At the MACE-MPA-0 (machine-learned potential) level, Hg3SSeTe (P3m1) shows a single-crystal elastic constant C44 of 12.07 GPa, a Poisson's ratio (Hill) of 0.343, a longitudinal acoustic velocity (polycrystalline average) of 2.796 km/s, a transverse sound velocity v<sub>t</sub> of the polycrystalline aggregate of 1.367 km/s and a Debye temperature from elastic constants of 144.3 K.
At the PET-OMAD-S (machine-learned potential) level, Ca<sub>2</sub>Zn<sub>3</sub>Se<sub>2</sub>Te<sub>3</sub> (No. 160) shows a formation enthalpy of -0.8 eV per atom.
At the MEAM (force field) level, PtCu (No. 156) (+2.25% biaxial (0001) strain at constant perpendicular cell length) shows a strain-induced change in total energy of 19.45 meV atom⁻¹ and an average in-plane stress (σ<sub>xx</sub> + σ<sub>yy</sub>)/2 (tensile > 0) of 9.341 GPa.
At the PET-MAD-S 1.6 (machine-learned potential) level, Zr<sub>4</sub>TaNbMo<sub>2</sub>N<sub>8</sub> (No. 42) (biaxial ε<sub>∥</sub> = +2%, (001) plane) shows an average volume per atom of 11 A^3/atom.